| formula | case | functional | remark | result |
|---|---|---|---|---|
| Y,Si-codoped polar orthorhombic (Pca2_1) HfO<sub>2</sub> with Y on 6.25% and Si on 3.12% of the cation sites and compensating vacancies on 1.56% of the O sites | fully relaxed, one Hf<sub>29</sub>Y<sub>2</sub>SiO<sub>63</sub> SQS, uniform shift-across (SA) switching path through Pbcm, O passing through the cation planes | LDA | not checked against measurements | polarization switching barrier 142.1 meV per formula unit; E<sub>reversed</sub> − E<sub>initial</sub> (dopants fixed in place) 10.0 meV per formula unit; ½ΔP on switching, c-axis component 70.3 μC cm⁻² |
| wurtzite Al0.75Sc0.25N with Zr on 6.25% of the cation sites and compensating vacancies on 2.08% of the cation sites | stress-free, one quasi-random Al32Sc12Zr3N48 cell, lowest unconstrained path found for polarization reversal in 48 formula units | r2SCAN | not checked against measurements | polarization switching barrier 52.8 meV per formula unit |
| wurtzite Al0.83Sc0.17N with Gd on 8.33% of the cation sites | stress-free, one quasi-random Al36Sc8Gd4N48 cell, lowest unconstrained path found for polarization reversal in 48 formula units | HSE06 on r²SCAN+rVV10 geometries | not checked against measurements | polarization switching barrier 59.1 meV per formula unit |
| wurtzite ZnO doped with 66.7% Mg on the cation sites | film orientation (0001), -3% biaxial strain, single quasi-random Mg<sub>32</sub>Zn<sub>16</sub>O<sub>48</sub> supercell, lowest unconstrained path located for switching 48 formula units | PBEsol | not checked against measurements | polarization switching barrier 64.1 meV per formula unit |
| polar Pca2₁ Hf<sub>0.5</sub>Zr<sub>0.5</sub>O<sub>2</sub> with cation-site fractions of 12.5% Lu and 12.5% Ta | fully relaxed, one Hf<sub>12</sub>Zr<sub>12</sub>Lu<sub>4</sub>Ta<sub>4</sub>O<sub>64</sub> SQS, uniform switching through the tetragonal P4_2/nmc structure | r2SCAN | not checked against measurements | polarization switching barrier 49.6 meV per formula unit; E<sub>reversed</sub> − E<sub>initial</sub> (dopants fixed in place) -2.4 meV per formula unit; ½ΔP on switching, c-axis component 51.5 μC cm⁻² |
| La,Y-codoped polar orthorhombic (Pca2_1) ZrO<sub>2</sub> with La on 3.12% and Y on 3.12% of the cation sites and compensating vacancies on 1.56% of the O sites | unstressed, one Zr<sub>30</sub>LaYO<sub>63</sub> SQS, +P to −P along the lowest unconstrained path located, 32 f.u. switched | HSE06 on r²SCAN+rVV10 geometries | not checked against measurements | polarization switching barrier 28.8 meV per formula unit |
| polar Pca2₁ phase of Hf<sub>0.25</sub>Zr<sub>0.75</sub>O<sub>2</sub> with 3.12 cat.% Ce | unstressed, one Zr<sub>24</sub>Hf<sub>7</sub>CeO<sub>64</sub> SQS, +P to −P along the lowest unconstrained path located, 32 f.u. switched | HSE06 on r²SCAN+rVV10 geometries | not checked against measurements; its saddle is one of uniform reversal | polarization switching barrier 42.4 meV per formula unit |
| wurtzite AlN doped with 8.33% La on the cation sites | film orientation (0001), -3% biaxial strain, single quasi-random Al<sub>44</sub>La<sub>4</sub>N<sub>48</sub> supercell, lowest unconstrained path located for switching 48 formula units | r²SCAN+rVV10 | not checked against measurements | polarization switching barrier 58.5 meV per formula unit |
| Pca2₁ Hf<sub>0.5</sub>Zr<sub>0.5</sub>O<sub>2</sub> | Hf<sub>16</sub>Zr<sub>16</sub>O<sub>64</sub> SQS (one configuration), (111) film strained biaxially by +3%, collective polarization reversal with role reversal of polar and spacer layers | LDA | not checked against measurements; another path to the same state is lower | polarization switching barrier 92.4 meV per formula unit |
| polar orthorhombic (Pca21) Hf0.5Zr0.5O2 with Gd on 6.25% of the cation sites, Ti on 3.12% of the cation sites and compensating vacancies on 1.56% of the O sites | stress-free, one quasi-random Zr15Hf14Gd2TiO63 cell, lowest unconstrained path found for polarization reversal in 32 formula units | HSE06 on r²SCAN+rVV10 geometries | not checked against measurements | polarization switching barrier 22.8 meV per formula unit |
| polar Pca2₁ ZrO<sub>2</sub> with cation-site fractions of 3.12% Gd and 3.12% Ta | fully relaxed, one Zr<sub>30</sub>GdTaO<sub>64</sub> SQS, uniform switching through the tetragonal P4_2/nmc structure | r2SCAN | not checked against measurements | polarization switching barrier 37.0 meV per formula unit; E<sub>reversed</sub> − E<sub>initial</sub> (dopants fixed in place) -2.4 meV per formula unit; ½ΔP on switching, c-axis component 51.1 μC cm⁻² |
| ZrO<sub>2</sub> (polar orthorhombic Pca2₁) doped with Sc on 6.25% of the cation sublattice and charge-balanced by vacancies on 1.56% of O sites | Zr<sub>30</sub>Sc<sub>2</sub>O<sub>63</sub> SQS (one configuration), (001) film strained biaxially by -1%, collective polarization reversal, o-t-o path | HSE06 on r²SCAN+rVV10 geometries | not checked against measurements | polarization switching barrier 30.7 meV per formula unit |
| HfO<sub>2</sub> in the polar orthorhombic Pca2₁ phase with Al on 12.5% of the cation sublattice, layered by filling adjacent cation planes ⊥ b in turn, and charge-compensating vacancies on 3.12% of O sites | crossing pathway (O through the cation planes, via Pbcm), uniform ferroelectric switching in a Hf<sub>28</sub>Al<sub>4</sub>O<sub>62</sub> supercell at zero stress | LDA | not checked against measurements | polarization switching barrier 172.6 meV per formula unit; E<sub>reversed</sub> − E<sub>initial</sub> (dopants fixed in place) 0.9 meV per formula unit; ½ΔP on switching, c-axis component 74.2 μC cm⁻² |
| wurtzite AlN doped with 8.33% Gd on the cation sites | film orientation (0001), +3% biaxial strain, single quasi-random Al<sub>44</sub>Gd<sub>4</sub>N<sub>48</sub> supercell, lowest unconstrained path located for switching 48 formula units | r²SCAN+rVV10 | not checked against measurements | polarization switching barrier 62.0 meV per formula unit |
| polar Pca2₁ phase of Hf<sub>0.5</sub>Zr<sub>0.5</sub>O<sub>2</sub> with 12.5 cat.% Te | fully relaxed, one Hf<sub>14</sub>Zr<sub>14</sub>Te<sub>4</sub>O<sub>64</sub> SQS, uniform shift-across (SA) switching path through Pbcm, O passing through the cation planes | r2SCAN | not checked against measurements | polarization switching barrier 173.4 meV per formula unit; E<sub>reversed</sub> − E<sub>initial</sub> (dopants fixed in place) -0.6 meV per formula unit; ½ΔP on switching, c-axis component 76.1 μC cm⁻² |
| wurtzite AlN with Y on 16.7% of the cation sites, with the dopants filling adjacent basal planes in turn | stress-free, Al40Y8N48 cell, uniform polarization reversal through the layered hexagonal structure | HSE06 on r²SCAN+rVV10 geometries | not checked against measurements | polarization switching barrier 227.3 meV per formula unit |
| Pca2₁ HfO<sub>2</sub> | (101) film, biaxial strain ε = -1%, uniform switching, tetragonal pathway | PBEsol | not checked against measurements | polarization switching barrier 84.2 meV per formula unit; ½ΔP on switching, c-axis component 56.4 μC cm⁻² |
| polar orthorhombic (Pca21) Hf0.5Zr0.5O2 with Al on 6.25% of the cation sites and compensating vacancies on 1.56% of the O sites | (111) film at +1% biaxial strain, one quasi-random Hf15Zr15Al2O63 cell, uniform polarization reversal with the polar and spacer layers swapping roles | HSE06 on r²SCAN+rVV10 geometries | not checked against measurements; the band's highest image may be no saddle; may be too low, as this method's own top may lie elsewhere; another path to the same state is lower | polarization switching barrier 33.9 meV per formula unit |
| wurtzite Al<sub>0.75</sub>Sc<sub>0.25</sub>N doped with 50% Ga on the cation sites | zero external stress, single Ga<sub>24</sub>Sc<sub>12</sub>Al<sub>12</sub>N<sub>48</sub> SQS cell, concerted ferroelectric switching via layered hexagonal geometry | PBEsol | not checked against measurements | polarization switching barrier 208.1 meV per formula unit; E<sub>reversed</sub> − E<sub>initial</sub> (dopants fixed in place) 2.9 meV per formula unit |
| wurtzite GaN doped with 33.3% Y on the cation sites | film orientation (0001), biaxial strain -1%, one Ga<sub>32</sub>Y<sub>16</sub>N<sub>48</sub> SQS, switching path: uniform, via layered hexagonal | PBEsol | not checked against measurements | polarization switching barrier 346.4 meV per formula unit; E<sub>reversed</sub> − E<sub>initial</sub> (dopants fixed in place) 0.8 meV per formula unit |
| polar Pca2₁ phase of ZrO<sub>2</sub> with 12.5 cat.% Te | fully relaxed, one Zr<sub>28</sub>Te<sub>4</sub>O<sub>64</sub> SQS, uniform shift-across (SA) switching path through Pbcm, O passing through the cation planes | HSE06 on r²SCAN+rVV10 geometries | not checked against measurements | polarization switching barrier 173.7 meV per formula unit |
| Hf<sub>0.5</sub>Zr<sub>0.5</sub>O<sub>2</sub> (polar orthorhombic Pca2₁) doped with Ca on 3.12% of the cation sublattice and charge-balanced by vacancies on 1.56% of O sites | unstressed, one Zr<sub>16</sub>Hf<sub>15</sub>CaO<sub>63</sub> SQS, +P to −P along the lowest unconstrained path located, 32 f.u. switched | r2SCAN | not checked against measurements | polarization switching barrier 43.4 meV per formula unit |
| polar o-phase (Pca21) Hf<sub>0.75</sub>Zr<sub>0.25</sub>O<sub>2</sub> containing uncompensated O vacancies at a site concentration of 3.12% | fully relaxed, one Hf<sub>24</sub>Zr<sub>8</sub>O<sub>62</sub> SQS, uniform switching through the tetragonal P4_2/nmc structure | HSE06 on r²SCAN+rVV10 geometries | not checked against measurements | polarization switching barrier 65.0 meV per formula unit |
| ZrO<sub>2</sub> (polar orthorhombic Pca2₁) doped with Bi on 12.5% of the cation sublattice and charge-balanced by vacancies on 3.12% of O sites | unstressed, one Zr<sub>28</sub>Bi<sub>4</sub>O<sub>62</sub> SQS, +P to −P along the lowest unconstrained path located, 32 f.u. switched | PBEsol | not checked against measurements | polarization switching barrier 59.4 meV per formula unit |